Simulation summary

| compound | symmetry | theory | speed of sound (shear waves, polycrystal) [km s⁻¹] | Θ_D (elastic) [K] |
|---|---|---|---|---|
| CdAl2Ga6Pd6 | R-3 | MACE-MPA-0 (machine-learned potential) | 2.068 | 268.8 |
| Sn2GeN4 | Imma | DFT-r2SCAN | 4.026 | 579.5 |
| Ag4PtCu3 | C2/m | EAM (force field) | 1.930 | 262.7 |
| Rh4Al3GaGe2 | Cm | PET-OMat-S (machine-learned potential) | 2.551 | 340.4 |
| SnLiRbBr3Cl3 | P1 | SevenNet-l3i5+D3(BJ) (machine-learned potential) | 1.202 | 127.6 |
| ordered In0.75Ga0.25Sb0.25As0.75 | Pm | DFT-PBEsol | 1.897 | 206.3 |
| Pb3SnLa4O4 | I4mm | SevenNet-0 (machine-learned potential) | 1.409 | 161.9 |
| Zn3NiFeV | I4/mmm | SevenNet-l3i5 (machine-learned potential) | 2.285 | 327.5 |